When the band of the bend of OH bonded to Hf and Si (one mode per cell) at the reacting site after the step O-HfI3* + H2O → O-HfI2(OH)* + HI (earlier: HfI4 binds at O-H and loses I as HI) on α-cristobalite SiO2(101) with 4.9 single silanols per nm² (1.6 nm² cell) is calculated with r2SCAN+rVV10 (remark: such values missed their lab check in r2SCAN+rVV10; the product may have lower forms), the harmonic normal-mode frequency is 1170 cm^-1 and the harmonic band position after H → D exchange is 887 cm^-1.
When rhenium substituting for molybdenum paired with nitrogen substituting for sulfur in molybdenite (moly disulfide) (P63/mmc) (2H polytype, at the measured lattice, charge 0, Cs symmetry, local vibrational mode: the 2nd highest of 4) is calculated with DFT-HSE06, the mode frequency (harmonic) is 568 cm^-1.
When the band of the wag of AsH2 bonded to Si (one mode per cell) at the reacting site after the step AsH3(g) → AsH2* + H* (at an adatom and the nearest rest atom (bare Si and bare Si)) on clean Si(111)-(2×2) adatom surface (1.5 nm² cell) is calculated with r2SCAN+rVV10 (remark: the product may have lower forms), the harmonic normal-mode frequency is 565 cm^-1 and the harmonic band position after H → D exchange is 414 cm^-1.
When the band of the Hf-O stretch of OH bonded to two Hf (the lower in wavenumber of 2 such; one mode per cell) at the reacting site after the step O-H* + HfCl4 → O-HfCl3* + HCl on hydroxyl-terminated monoclinic HfO2(-111) with 2.3 terminal and 2.3 bridged OH per nm² (1.3 nm² cell) is calculated with r2SCAN+rVV10 (remark: such values missed their lab check in r2SCAN+rVV10; the product may have lower forms; less sure, as it couples to atoms that were held), the harmonic normal-mode frequency is 437 cm^-1 and the harmonic band position after H → D exchange is 424 cm^-1.
When the band of the symmetric Mo-C stretch of C bonded to three Mo and O (one mode per cell) at the reacting site after the step CoCp(CO)2 → Co(C5H5)(CO)* + CO* on clean Mo(110) (1.1 nm² cell) is calculated with r2SCAN+rVV10 (remark: such values missed their lab check in r2SCAN+rVV10; the product may have lower forms), the harmonic normal-mode frequency is 527 cm^-1 and the harmonic band position after H → D exchange is 527 cm^-1.
When the band of the in-plane vibration of H bonded to three Rh (the higher in wavenumber of 2 such; one mode per cell) at the reacting site before the step Cl* + H* → HCl (earlier: HCl dissociates at a bond to H) on clean Rh(111) (1.0 nm² cell) is calculated with DFT-PBEsol (remark: such values missed their lab check in r2SCAN+rVV10), the harmonic normal-mode frequency is 821 cm^-1.
We ran DFT-PBEsol on the band of the antisymmetric C-H stretch of CH3 bonded to Si (6 modes per cell) at the reacting site before the step O-SiMe3* + TiCl4 → O-TiCl3* + SiMe3Cl (earlier: SiMe3(NMe2) binds at O-H and loses NMe2 as HNMe2) on hydroxylated (0001) surface of α-Al2O3 at a bridging OH coverage of 15.3 nm⁻² (1.4 nm² cell) (remark: such values missed their lab check in r2SCAN+rVV10) and found that its intensity-weighted ⟨ν̃_harm⟩ is 3024 cm^-1.
When a loss peak (mostly the symmetric C-H stretch of CH3 bonded to Al) in the infrared difference spectrum (after less before, reacting groups only, field normal to the surface, 20 cm-1 line width) of the step AlMe2* → AlMe* + Me* (earlier: AlMe3 monomer dissociates at its bond to Me) on clean Ru(0001) (1.0 nm² cell) is calculated with r2SCAN+rVV10 (remark: such values missed their lab check in r2SCAN+rVV10; one Me had left the Al atom beforehand, which the equation doesn't show; other bonds also changed, which the equation doesn't show; the product may have lower forms), the harmonic normal-mode frequency is 3003 cm^-1.
We ran rev-vdW-DF2 on the band of the antisymmetric Si-C stretch of CH3 bonded to Si (mixed with the rock of CH3 bonded to Si; 2 modes per cell) at the reacting site after the step SiMe3(NMe2) → SiMe3* + NMe2* on bare Cu(100) (1.0 nm² cell) (remark: such values missed their lab check in r2SCAN+rVV10; the product may have lower forms) and found that its intensity-weighted ⟨ν̃_harm⟩ is 649 cm^-1.
We ran DFT-r2SCAN on P on N's site next to interstitial N in wurtzite GaN (P63mc) (charge -1, C1 symmetry, further mode above the host's phonon bands: the highest of 2, largest on an N with 4 Ga as neighbours) and found that its mode frequency (harmonic) is 810 cm^-1.
When the band of the N-C stretch of CH2 bonded to C and N (mixed with the N-C stretch of CH3 bonded to N; 2 modes per cell) at the reacting site after the step N-H* + Hf(NEtMe)4 → N-Hf(NEtMe)3* + HNEtMe on AlN(10-10) with NH2 and H coadsorbed one per site on all first-layer Al and N atoms respectively (0.9 nm² cell) is calculated with r2SCAN+rVV10 (remark: noisy force constants; the product may have lower forms), the intensity-weighted ⟨ν̃_harm⟩ is 1155 cm^-1.
We ran RPBE at r2SCAN's lattice on an interstitial hydrogen atom paired with oxygen substituting for arsenic in GaAs (gallium monoarsenide) (charge 0, C3v symmetry, local vibrational mode: the 3rd highest of 4, shared by the defect's O and H, 2-fold degenerate) (remark: the cell may be too small) and found that its ω_harm (64-site cell, 1 k-point) is 393 cm^-1.
We ran r2SCAN+rVV10 on the band of the rock of SiH3 bonded to Si (2 modes per cell) at the reacting site after the step Si2H6(g) → Si2H5* + H* (at the two atoms of one dimer (bare Si and bare Si)) on clean (001) surface of Si0.5Ge0.5, 2×1-reconstructed (2.5 nm² cell) (remark: the product may have lower forms) and found that its intensity-weighted ⟨ν̃_harm⟩ is 516 cm^-1 and its harmonic band position after H → D exchange is 409 cm^-1.
We ran DFT-PBEsol on the band of the Si-H stretch of SiH2 bonded to two O (the higher in wavenumber of 2 such; one mode per cell) at the reacting site after the step O-H* + O-SiH3* → (O)2SiH2* + H2 (earlier: SiH3(NiPr2) binds at O-H and loses NiPr2 as HNiPr2) on InGaZnO4 (amorphous, surface OH: 6.9 nm⁻²) (1.2 nm² cell) (remark: such values missed their lab check in r2SCAN+rVV10; one small patch, and a learned potential made the glass; the product may have lower forms) and found that its harmonic normal-mode frequency is 2141 cm^-1.
We ran rev-vdW-DF2 on the band of the antisymmetric C-H stretch of CH3 bonded to Si (6 modes per cell) at the reacting site after the step O-H* + SiMe3(NMe2) → O-SiMe3* + HNMe2 on TiN(111) with a full next-N-site layer of O, one in three of them bearing H (0.9 nm² cell) (remark: such values missed their lab check in r2SCAN+rVV10; an idealized termination; the product may have lower forms) and found that its intensity-weighted ⟨ν̃_harm⟩ is 3013 cm^-1.
When the band of the symmetric N-H stretch of weakly hydrogen-bonded NH2 bonded to Hf and Si (the lower in wavenumber of 2 such; one mode per cell) at the reacting site before the step N-HfCl(NH2)2* + NH3 → N-Hf(NH2)3* + HCl (earlier: HfCl4 binds at N-H and loses Cl as HCl, then NH3 replaces the grafted group's Cl with NH2, releasing HCl (twice)) on β-Si3N4(0001) with 6.0 NH2 and 6.0 NH per nm² (1.5 nm² cell) is calculated with r2SCAN+rVV10 (remark: such values missed their lab check in r2SCAN+rVV10), the harmonic normal-mode frequency is 3388 cm^-1 and the harmonic band position after H → D exchange is 2457 cm^-1.